First-principles data

1. zincite (zinc monoxide), Fe in an interstitial position, q = +2, S = 4/2, without phonon–carrier scattering, n<sub>def</sub> = 1×10²⁰ cm⁻³: PBEsol (partly with r2SCAN force constants) + T-matrix and Boltzmann transport (remark: the same calculation in r2SCAN missed its lab check on dopants that give free carriers; the defect's scattering is probably a little low; leaves out scattering by the defect's spin or reorientation; the longest shear waves are probably too slow; sensitive to a small gap between the defect's levels) mean defect-induced phonon scattering rate at 0.5 THz 0.046 ns⁻¹, mean defect-induced phonon scattering rate at 1 THz 1.3 ns⁻¹
2. alpha-gallium sesquioxide, Cr atom occupying a Ga lattice site, defect conc. 1E20/cm³, zero charge, 3 unpaired e⁻: HSE06 (partly with r2SCAN force constants) + T-matrix and Boltzmann transport (remark: the same calculation in r2SCAN missed its lab check; leaves out scattering by the defect's spin or reorientation) mean defect-induced phonon scattering rate at 1.5 THz 0.16 ns⁻¹, mean defect-induced phonon scattering rate at 2 THz 0.51 ns⁻¹, mean defect-induced phonon scattering rate at 3 THz 2.8 ns⁻¹, mean defect-induced phonon scattering rate at 4 THz 15 ns⁻¹, mean defect-induced phonon scattering rate at 6 THz 33 ns⁻¹, mean defect-induced phonon scattering rate at 8 THz 30 ns⁻¹